Q: What does harmonic transition-state theory on rev-vdW-DF2 give for the loss of one O atom from adsorbed MoO2Br2 to the Mo(321) surface, leaving MoOBr2* and O*, at a CO precoverage of 7.2 per nm² (1.11 nm² cell) (remark: this method missed its lab check on clean surfaces' barriers; the layer rearranges into a higher form than its reference, and a lower one may exist; it may split as it lands; may be too fast, as any rise to the separated fragments isn't counted)?
A: The decadic logarithm of the forward rate coefficient in s⁻¹ at 200 °C is 7.0, the decadic logarithm of the forward rate coefficient in s⁻¹ at 300 °C is 8.1 and the decadic logarithm of the forward rate coefficient in s⁻¹ at 400 °C is 8.9.

Q: What does harmonic transition-state theory on optB88-vdW//rev-vdW-DF2 give for the reaction Ti(N(CH3)2)2Cl2* → Ti(CH3NCH2)(N(CH3)2)Cl2* + H* on Al-terminated γ-TiAl(110) precovered with 3.7 CH3CH(CH2)CH3 per nm² (1.37 nm² cell) (remark: the same calculation in rev-vdW-DF2 missed its lab check on clean surfaces' barriers; the surface itself rearranges; the barrier may be too high, as the path starts above the reactants' lowest state; the layer rearranges into a higher form than its reference, and a lower one may exist; may include a further rebuilding of the surface; may be too fast, as any rise to the separated fragments isn't counted)?
A: The decadic logarithm of the forward rate coefficient in s⁻¹ at 200 °C is -7.0, the decadic logarithm of the forward rate coefficient in s⁻¹ at 300 °C is -3.6 and the decadic logarithm of the forward rate coefficient in s⁻¹ at 400 °C is -1.3.

Q: What does harmonic transition-state theory on r2SCAN+rVV10//rev-vdW-DF2 give for the reaction CHCCHCC* → CHCC* + CHC* on Al/Ir-terminated IrAl(110) precovered with 15.6 Al per nm² (1.02 nm² cell) (remark: the same calculation in rev-vdW-DF2 missed its lab check on clean surfaces' barriers; the surface itself rearranges; the barrier may be too high, as the path starts above the reactants' lowest state)?
A: The decadic logarithm of the forward rate coefficient in s⁻¹ at 200 °C is -5.7, the decadic logarithm of the forward rate coefficient in s⁻¹ at 300 °C is -2.3 and the decadic logarithm of the forward rate coefficient in s⁻¹ at 400 °C is 0.1.

Task: estimate the harmonic transition-state theory on RPBE//rev-vdW-DF2 result for the reaction Ru(Me-amd)2(CO)2* → Ru(CH3NC(CH3)NCH2)(Me-amd)(CO)2* + H* on Ru(0001) precovered with 4.4 C2H5 per nm² (1.59 nm² cell, Me-amd: N,N'-dimethylacetamidinate) (remark: the layer rearranges into a higher form than its reference, and a lower one may exist; the search may have missed a lower arrangement of the layer; may be too fast, as any rise to the separated fragments isn't counted; the reactant is unbound in this method, so this means little).
Answer: decadic logarithm of the forward rate coefficient in s⁻¹ at 200 °C 9.4, decadic logarithm of the forward rate coefficient in s⁻¹ at 300 °C 10.0 and decadic logarithm of the forward rate coefficient in s⁻¹ at 400 °C 10.5

Task: estimate the harmonic transition-state theory on RPBE//rev-vdW-DF2 result for the reaction Al(N(CH3)2)2(hfac)* → Al(N(CH3)2)(hfac)* + N(CH3)2* on Al/Cu-terminated η2-CuAl(001) (axes b < c < a) (hfac: hexafluoroacetylacetonate).
Answer: decadic logarithm of the forward rate coefficient in s⁻¹ at 200 °C 7.1, decadic logarithm of the forward rate coefficient in s⁻¹ at 300 °C 8.0, decadic logarithm of the forward rate coefficient in s⁻¹ at 400 °C 8.7, log10 kb (s⁻¹ per site, unit coverages) at 300 °C 6.0 and log10 of the reaction probability per incident gas molecule at 300 °C -3.7

Task: estimate the harmonic transition-state theory on r2SCAN+rVV10//rev-vdW-DF2 result for TiBr4* → TiBr3* + Br* on the Al-terminated Al3Ti(110) surface with 5.7 C2H5/nm² preadsorbed (1.4 nm² cell) (remark: the same calculation in rev-vdW-DF2 missed its lab check on clean surfaces' barriers; the barrier may be too high, as the path starts above the reactants' lowest state; the program warned about an electronic state; the layer rearranges into a higher form than its reference, and a lower one may exist; only an estimate, as no saddle converged; may be too fast, as any rise to the separated fragments isn't counted).
Answer: decadic logarithm of the forward rate coefficient in s⁻¹ at 200 °C 3.8, decadic logarithm of the forward rate coefficient in s⁻¹ at 300 °C 5.3, decadic logarithm of the forward rate coefficient in s⁻¹ at 400 °C 6.4 and log10(sr) at 300 °C, with sr the reactive sticking coefficient without blocking by the layer -8.1

Task: estimate the harmonic transition-state theory on optB88-vdW//rev-vdW-DF2 result for the reaction Hf(CpH)(NH2)Cl* → Hf(CpH)Cl* + NH2* on Hf/N-terminated HfN(100) (remark: the same calculation in rev-vdW-DF2 missed its lab check on barriers).
Answer: decadic logarithm of the forward rate coefficient in s⁻¹ at 200 °C 0.8, decadic logarithm of the forward rate coefficient in s⁻¹ at 300 °C 2.9, decadic logarithm of the forward rate coefficient in s⁻¹ at 400 °C 4.3 and log10 kb (s⁻¹ per site, unit coverages) at 300 °C 10.3

Q: What does harmonic transition-state theory on RPBE//rev-vdW-DF2 give for the reaction Rh(EtCp)(chd)* → Rh(chd)* + (EtCp)* on Rh(211) precovered with 7.9 O per nm² (1.78 nm² cell, chd: 1,3-cyclohexadiene) (remark: the layer rearranges into a higher form than its reference, and a lower one may exist; an adsorbate's ring lies on the surface, and has nearly left its metal; a lower path may have been missed; may be too fast, as any rise to the separated fragments isn't counted; the reactant is unbound in this method, so this means little)?
A: The decadic logarithm of the forward rate coefficient in s⁻¹ at 200 °C is 8.3, the decadic logarithm of the forward rate coefficient in s⁻¹ at 300 °C is 9.2 and the decadic logarithm of the forward rate coefficient in s⁻¹ at 400 °C is 9.8.

Q: What does harmonic transition-state theory on r2SCAN+rVV10//rev-vdW-DF2 give for the reaction TiBr4* + H* → TiBr3* + HBr* on Si-terminated C54-TiSi2(111) precovered with 17.6 H per nm² (1.36 nm² cell) (remark: the same calculation in rev-vdW-DF2 missed its lab check on clean surfaces' barriers; the surface itself rearranges; an adsorbed state may be short-lived; the layer has a lower arrangement that the search missed; the barrier may be too high, as the path starts above the reactants' lowest state; the layer rearranges into a higher form than its reference, and a lower one may exist; the search may have missed a lower arrangement of the layer; may include a further rebuilding of the surface; the path's real top is probably higher; only an estimate, as no saddle converged; may be too fast, as any rise to the separated fragments isn't counted)?
A: The log10 of the forward reaction rate per site in s⁻¹ at unit coverages and 200 °C is -12.9, the log10 of the forward reaction rate per site in s⁻¹ at unit coverages and 300 °C is -8.4 and the log10 of the forward reaction rate per site in s⁻¹ at unit coverages and 400 °C is -5.2.

Q: What does harmonic transition-state theory on r2SCAN+rVV10//rev-vdW-DF2 give for SiH3Cl* → SiH2Cl* + H* on the Si-terminated TaSi2(10-12) surface with 7.9 CH3O/nm² preadsorbed (1.53 nm² cell) (remark: the same calculation in rev-vdW-DF2 missed its lab check on clean surfaces' barriers; the surface itself rearranges; an adsorbed state may be short-lived; it may split as it lands; the layer has a lower arrangement that the search missed; the saddle has no imaginary mode on a rigid slab; the search may have missed a lower arrangement of the layer; may include a further rebuilding of the surface; the saddle is mainly another motion than the bond's breaking)?
A: The decadic logarithm of the forward rate coefficient in s⁻¹ at 200 °C is 8.9, the decadic logarithm of the forward rate coefficient in s⁻¹ at 300 °C is 9.6 and the decadic logarithm of the forward rate coefficient in s⁻¹ at 400 °C is 10.1.

Task: estimate the harmonic transition-state theory on optB88-vdW//rev-vdW-DF2 result for the surface reaction MoCl4(ads) + SiI3(ads) → MoCl3(ads) + SiClI3(ads) on Si-terminated Mo5Si3(110) (remark: the same calculation in rev-vdW-DF2 missed its lab check on barriers; a bond is so stretched that an adsorbate may be little more than its pieces; close to its periodic image, so may depend on the cell's size; the barrier may be far too high, as the path may not begin at the reactant's lowest pose; the path may not begin at the reactant's pose; only an estimate, as no saddle converged; further bonds break past the saddle).
Answer: log10 of the forward reaction rate per site in s⁻¹ at unit coverages and 200 °C -8.3, log10 of the forward reaction rate per site in s⁻¹ at unit coverages and 300 °C -4.4 and log10 of the forward reaction rate per site in s⁻¹ at unit coverages and 400 °C -1.6

Task: estimate the harmonic transition-state theory on rev-vdW-DF2 result for the reaction AlH2I* → AlH2* + I* on Al-terminated D023-ZrAl3(110) (remark: this method missed its lab check on barriers).
Answer: decadic logarithm of the forward rate coefficient in s⁻¹ at 200 °C 11.4, decadic logarithm of the forward rate coefficient in s⁻¹ at 300 °C 11.7, decadic logarithm of the forward rate coefficient in s⁻¹ at 400 °C 11.8, log10 kb (s⁻¹ per site, unit coverages) at 300 °C 11.2 and log10 of the reaction probability per incident gas molecule at 300 °C 0.0

Task: estimate the harmonic transition-state theory on rev-vdW-DF2 result for Al(C2H5)2* → Al(C2H5)* + C2H5* on Al-terminated Ni2Al3(10-11) (remark: this method missed its lab check on barriers; the saddle has no imaginary mode on a rigid slab).
Answer: decadic logarithm of the forward rate coefficient in s⁻¹ at 200 °C 12.1, decadic logarithm of the forward rate coefficient in s⁻¹ at 300 °C 12.2, decadic logarithm of the forward rate coefficient in s⁻¹ at 400 °C 12.2 and log10 kb (s⁻¹ per site, unit coverages) at 300 °C 6.4

Q: What does harmonic transition-state theory on r2SCAN+rVV10//rev-vdW-DF2 give for the conversion of adsorbed NH3 and adsorbed fluorine into adsorbed NH2 and adsorbed HF on Ir(100) (remark: the same calculation in rev-vdW-DF2 missed its lab check on barriers; a lower minimum lies just before the saddle)?
A: The log10 of the forward reaction rate per site in s⁻¹ at unit coverages and 200 °C is 3.4, the log10 of the forward reaction rate per site in s⁻¹ at unit coverages and 300 °C is 4.9 and the log10 of the forward reaction rate per site in s⁻¹ at unit coverages and 400 °C is 5.9.

Task: estimate the harmonic transition-state theory on rev-vdW-DF2 result for the reaction Co(CO)3(NO)* → Co(CO)3* + NO* on Al/Co-terminated CoAl(110) precovered with 4.4 CH3 per nm² (0.91 nm² cell) (remark: this method missed its lab check on clean surfaces' barriers; the layer rearranges into a higher form than its reference, and a lower one may exist; the barrier may be too high, as the path starts above the reactants' lowest state; the saddle has no imaginary mode on a rigid slab; may be too fast, as any rise to the separated fragments isn't counted).
Answer: decadic logarithm of the forward rate coefficient in s⁻¹ at 200 °C 5.9, decadic logarithm of the forward rate coefficient in s⁻¹ at 300 °C 7.1 and decadic logarithm of the forward rate coefficient in s⁻¹ at 400 °C 8.0

Q: What does harmonic transition-state theory on RPBE//rev-vdW-DF2 give for the reaction MoCl4* + SiI3* → MoCl3* + SiClI3* on Si-terminated hexagonal MoSi2(10-11) (remark: the surface itself rearranges; an adsorbate has partly split; a lower path, on which other bonds change too, may exist)?
A: The log10 of the forward reaction rate per site in s⁻¹ at unit coverages and 200 °C is -0.6, the log10 of the forward reaction rate per site in s⁻¹ at unit coverages and 300 °C is 1.7 and the log10 of the forward reaction rate per site in s⁻¹ at unit coverages and 400 °C is 3.4.

Q: What does harmonic transition-state theory on optB88-vdW//rev-vdW-DF2 give for the reaction Cu(hfac)(cod)* → Cu(CF3C(O)CC(CF3)O)(cod)* + H* on Al-terminated θ-CuAl2(001) precovered with 3.8 C2H5 per nm² (1.83 nm² cell, cod: 1,5-cyclooctadiene, hfac: hexafluoroacetylacetonate) (remark: the same calculation in rev-vdW-DF2 missed its lab check on clean surfaces' barriers; the layer rearranges into a higher form than its reference, and a lower one may exist; an adsorbed state may be short-lived; it may split as it lands; the surface itself rearranges; may be too fast, as any rise to the separated fragments isn't counted)?
A: The decadic logarithm of the forward rate coefficient in s⁻¹ at 200 °C is -10.8, the decadic logarithm of the forward rate coefficient in s⁻¹ at 300 °C is -6.6 and the decadic logarithm of the forward rate coefficient in s⁻¹ at 400 °C is -3.6.

Task: estimate the harmonic transition-state theory on RPBE//rev-vdW-DF2 result for the reaction Co(Me-amd)2* → Co(Me-amd)* + Me-amd* on Co(0001) (Me-amd: N,N'-dimethylacetamidinate) (remark: the reactant is unbound in this method, so this means little).
Answer: decadic logarithm of the forward rate coefficient in s⁻¹ at 200 °C 7.3, decadic logarithm of the forward rate coefficient in s⁻¹ at 300 °C 8.5 and decadic logarithm of the forward rate coefficient in s⁻¹ at 400 °C 9.4

Q: What does harmonic transition-state theory on RPBE//rev-vdW-DF2 give for the reaction NiCp(NO)* + H* → Ni(NO)* + CpH* on Ni/Si-terminated NiSi(010) (axes b < a < c) (remark: the path may rise further; only an estimate, as no saddle converged)?
A: The log10 of the forward reaction rate per site in s⁻¹ at unit coverages and 200 °C is -0.8, the log10 of the forward reaction rate per site in s⁻¹ at unit coverages and 300 °C is 1.5, the log10 of the forward reaction rate per site in s⁻¹ at unit coverages and 400 °C is 3.2 and the log10 kb (s⁻¹ per site, unit coverages) at 300 °C is 1.8.

Task: estimate the harmonic transition-state theory on RPBE//rev-vdW-DF2 result for the reaction Co(cyclo[CCHCHCHCH])* → Co* + cyclo[CCHCHCHCH]* on Co/Si-terminated CoSi2(110) (remark: the saddle has no imaginary mode on a rigid slab).
Answer: decadic logarithm of the forward rate coefficient in s⁻¹ at 200 °C 8.5, decadic logarithm of the forward rate coefficient in s⁻¹ at 300 °C 9.2, decadic logarithm of the forward rate coefficient in s⁻¹ at 400 °C 9.8 and log10 kb (s⁻¹ per site, unit coverages) at 300 °C 6.8

Q: What does harmonic transition-state theory on r2SCAN+rVV10//rev-vdW-DF2 give for the reaction CH3N(CH3)CH2CHN(CH3)CH3* → CH3N(CH3)CH2CH* + N(CH3)2* on Al-terminated NiAl(100) (remark: the same calculation in rev-vdW-DF2 missed its lab check on barriers)?
A: The decadic logarithm of the forward rate coefficient in s⁻¹ at 200 °C is 5.5, the decadic logarithm of the forward rate coefficient in s⁻¹ at 300 °C is 7.0, the decadic logarithm of the forward rate coefficient in s⁻¹ at 400 °C is 8.0 and the log10 kb (s⁻¹ per site, unit coverages) at 300 °C is -7.6.

Task: estimate the harmonic transition-state theory on r2SCAN+rVV10//rev-vdW-DF2 result for CH2C(O)O(a) → CHC(O)O(a) + H(a) on the Pt(111) facet (remark: the same calculation in rev-vdW-DF2 missed its lab check on barriers).
Answer: decadic logarithm of the forward rate coefficient in s⁻¹ at 200 °C 6.8, decadic logarithm of the forward rate coefficient in s⁻¹ at 300 °C 8.0, decadic logarithm of the forward rate coefficient in s⁻¹ at 400 °C 8.8 and log10 kb (s⁻¹ per site, unit coverages) at 300 °C 6.6

Task: estimate the harmonic transition-state theory on rev-vdW-DF2 result for the Mo3Si(110) surface reaction SiH4* → SiH3* + H* (Si-terminated slab, 17.7 at./nm² of preadsorbed Si) (1.35 nm² cell) (remark: this method missed its lab check on clean surfaces' barriers; the saddle has no imaginary mode on a rigid slab; the search may have missed a lower arrangement of the layer).
Answer: decadic logarithm of the forward rate coefficient in s⁻¹ at 200 °C 3.6, decadic logarithm of the forward rate coefficient in s⁻¹ at 300 °C 4.8, decadic logarithm of the forward rate coefficient in s⁻¹ at 400 °C 5.7 and log10 of the reaction probability per incident gas molecule at 300 °C -6.2

Q: What does harmonic transition-state theory on optB88-vdW//rev-vdW-DF2 give for the reaction NiCp(NO)* → Ni(Cp)* + NO* on Si-terminated NiSi2(111) precovered with 2.6 N(CH3)2 per nm² (1.15 nm² cell) (remark: the same calculation in rev-vdW-DF2 missed its lab check on clean surfaces' barriers; may be too fast, as any rise to the separated fragments isn't counted)?
A: The decadic logarithm of the forward rate coefficient in s⁻¹ at 200 °C is 8.2, the decadic logarithm of the forward rate coefficient in s⁻¹ at 300 °C is 9.0, the decadic logarithm of the forward rate coefficient in s⁻¹ at 400 °C is 9.5 and the log10(sr) at 300 °C, with sr the reactive sticking coefficient without blocking by the layer is 0.0.

Q: What does harmonic transition-state theory on rev-vdW-DF2 give for the reaction Ti(CH3CH(CH3)O)2* → Ti(CH3CH(CH3)O)(CH3C(CH3)O)* + H* on Si/Ti-terminated Ti5Si3(0001) (remark: this method missed its lab check on barriers; the program warned about an electronic state)?
A: The decadic logarithm of the forward rate coefficient in s⁻¹ at 200 °C is 10.8, the decadic logarithm of the forward rate coefficient in s⁻¹ at 300 °C is 11.1, the decadic logarithm of the forward rate coefficient in s⁻¹ at 400 °C is 11.4 and the log10 kb (s⁻¹ per site, unit coverages) at 300 °C is 0.5.

Q: What does harmonic transition-state theory on rev-vdW-DF2 give for cleavage of acac* into CH3C(O)CHC(CH2)O* and H* on Al/Ru-terminated RuAl(110) (acac: acetylacetonate) (remark: this method missed its lab check on barriers)?
A: The decadic logarithm of the forward rate coefficient in s⁻¹ at 200 °C is 8.9, the decadic logarithm of the forward rate coefficient in s⁻¹ at 300 °C is 9.6, the decadic logarithm of the forward rate coefficient in s⁻¹ at 400 °C is 10.1 and the log10 kb (s⁻¹ per site, unit coverages) at 300 °C is 7.2.

Task: estimate the harmonic transition-state theory on optB88-vdW//rev-vdW-DF2 result for the step in which surface-bound cyclopentadienyl reacts with one O adatom to leave the CCHCHCHCH ring and OH bound to Cu(111) (remark: the same calculation in rev-vdW-DF2 missed its lab check on barriers).
Answer: log10 of the forward reaction rate per site in s⁻¹ at unit coverages and 200 °C 1.6, log10 of the forward reaction rate per site in s⁻¹ at unit coverages and 300 °C 3.5, log10 of the forward reaction rate per site in s⁻¹ at unit coverages and 400 °C 4.9 and log10 kb (s⁻¹ per site, unit coverages) at 300 °C 8.8